| crystal | symmetry | case | method | calculated smallest direct gap [eV] |
|---|---|---|---|---|
| calcium zirconium trioxide | P4mm | - | HSE06@PBE | 5.668 |
| Zn4SbB3O10 | Cm | - | PBE | 2.994 |
| Sn3HfTi2O9 | P4mm | - | HSE06 | 3.127 |
| TiPtSi | F-43m | using the HfPtSi cell parameters | GW (G0W0 from PBE) | 2.146 |
| SnGeSeTe | Pmc21 | biaxially strained by +2% in the (100) plane, cell otherwise fixed | r2SCAN+rVV10 | 0.941 |
| KAu3O2 | P-3m1 | using the RbAu3O2 cell parameters | HSE06@PBE | 2.723 |
| Al6P5As | R3 | - | HSE06@PBE | 2.994 |
| Cs2YAgF6 | Fm-3m | - | HSE06@PBE | 5.597 |
| WMoO6 | Pc | +3.6% [001]/[010] shear strain | rSCAN | 1.889 |
| LuYAl2O6 | P4/mmm | at 4.5 GPa | HSE06@PBE | 5.535 |
| GaAl7N8 | P3m1 | - | LDA | 3.579 |
| tetragonal LiH2N | - | under an applied pressure of 2 GPa | PBEsol | 3.696 |